First-principles data

According to dielectric-dependent range-separated hybrid r2SCAN, interstitial C inside the layer in free-standing monolayer 2H-MoS2 (remark: a charge is only barely stable) has a favoured charge state q for EF in the middle of the gap of 0.00 e, a most positive stable charge state of 2 e and a lower end of the range of stable charges of -1 e.

According to HSE06, Pb on In's site in free-standing monolayer InSe has a favoured charge state q for EF in the middle of the gap of 1 e, a most positive stable charge state of 1 e and a lower end of the range of stable charges of -1 e.

At the dielectric-dependent range-separated hybrid r2SCAN level, Au adatom on freestanding monolayer 1T-PtSe₂ shows a favoured charge state q for EF in the middle of the gap of 0.00 e, a most positive stable charge state of 1 e and a lower end of the range of stable charges of -1 e.

At the rev-vdW-DF2 level, monolayer penta-PdSe₂ (free-standing) containing Co_Pd shows a favoured charge state q for EF in the middle of the gap of 0.00 e.

At the HSE06 level, gallium adatom on a single layer of GaSe in vacuum, with no substrate shows a favoured charge state q for EF in the middle of the gap of 1 e, a most positive stable charge state of 1 e and a lower end of the range of stable charges of -1 e.

According to HSE06, Y_Te point defect in suspended monolayer 2H-MoTe₂ has a favoured charge state q for EF in the middle of the gap of 0.00 e, a most positive stable charge state of 1 e and a lower end of the range of stable charges of -1 e.

According to r2SCAN+rVV10, Pt adsorbed on a freestanding phosphorene monolayer has a favoured charge state q for EF in the middle of the gap of 0.00 e.

According to rev-vdW-DF2, Nb_W in free-standing monolayer Janus 2H-WSSe has a favoured charge state q for EF in the middle of the gap of -1 e.